Computed values

DFT-PBEsol predicts that In [Im-3m] has a N(E) within ~0.2 eV of EF of 0.471 states/eV per atom and a mean Fermi velocity ⟨vF⟩ of 14.88 10⁵ m/s.
DFT-PBEsol predicts that CaCdO2 [P4/mmm] has a length of lattice vector a of 3.352 Å and a c-axis length of 4.728 Å.